First-principles data

crystal, symmetry, system, theory, result
nickel monoaluminide (NiAl), "Pm-3m, cubic", "Ar bound to the Ni vacancy, Ar next to 8 Al and 6 Ni", DFT (r2SCAN), closest Ar-Al contact 2.65 Å; closest Ar-Ni contact 2.96 Å; Ar offset from the closest perfect-lattice Ni position (a vacancy) 0.00 Å
RuAl, Pm-3m, "interstitial Ar, most stable site, Ar next to 4 Al and 4 Ru", DFT (r2SCAN), closest Ar-Al contact 2.24 Å; closest Ar-Ru contact 2.25 Å; shortest distance from Ar to any Ru site of the undistorted host lattice 1.59 Å